crystal  case  theory  remark  core-level Hf 4f7/2 binding-energy shift (relative to the substrate's own line) [eV]
hydroxylated m-HfO₂(-111) with 2.3 terminal OH, 2.3 bridging OH and 2.3 H₂O per nm²  surface Hf atom (bonded to 6 O, and to N of the adsorbate; 1.9 Å below the adsorbate-free surface's top heavy atom) beside the adsorbed product of the step O-H* + Zr(NMe2)4 → O-Zr(NMe2)3* + HNMe2, surface coverage 0.76 nm⁻²  PBEsol ΔSCF on r2SCAN+rVV10 geometries  its lab check passed, but had no case like this; the product may have lower forms; less sure for a transition metal in a compound  0.24